Calculated properties

Compound; Symmetry; Method; Remark; Result; experiment
K₂AgP; No. 63; r2SCAN+rVV10; -; "shear modulus 14 GPa; Young's modulus 36 GPa"; -
Sc₃Hf₁₁C₁₃; No. 10; r2SCAN meta-GGA; -; energy of formation -0.99 eV per atom; -
Hf₂Zr₄SiBr₁₂(010) slab; No. 2; r2SCAN+rVV10; -; surface energy 0.21 J/m²; -
ZnV₃O₈; No. 46; r2SCAN+U; the magnetic order is undecided; "largest atomic moment 0.70 μB; magnetisation 0.08 T; lead of parallel spins over the best other order 0.0 meV per magnetic atom"; -
Ga₄As₂S₃(010) slab; No. 36; r2SCAN+rVV10; -; ionization potential 6.08 eV; -
InAlO₃; No. 62; DFT-LDA; -; "shear modulus 118 GPa; Young's modulus 300 GPa"; -
monoclinic tungsten dioxide; No. 14; r2SCAN meta-GGA; -; "density 10.77 g/cm³; cohesive energy 6.64 eV/atom; states at Fermi level 0.129 per eV per atom"; density 10.82 g/cm³ (δ, theoretical (X-ray) density), cohesive energy 6.6854 eV per atom (monoclinic, 0 K)
SrAcAlTiO₆; No. 216; HSE06 hybrid DFT; -; computed band gap 4.58 eV; -